Q: What does GW (G₀W₀@r2SCAN) give for Sc4Al3N7 (space group R3m)?
A: The theoretical E_gap is 1.3 eV.

Q: What does DFT (PBEsol) give for 6H-SiC (+2% biaxial strain in the (11-20) plane)?
A: The static dielectric constant ε0 is 11.
Experiment gives unstrained SiC (6H, P63mc) a static permittivity of 9.7.

Q: What does HISS give for tetragonal Y₃Co₂Zn (space group P4/mmm, tetragonal)?
A: The D(E) averaged from about 0.2 eV below to about 0.2 eV above EF is 0.487 states/eV per atom, the spin polarization around the Fermi energy is 21.85 % and the largest atomic spin magnetic moment is 1.673 Bohr magnetons.

Q: What does MS-B86bl give for rhombohedral CdHg₃SeTe₃ (space group R3m, rhombohedral)?
A: The V/N is 34 Å³/atom.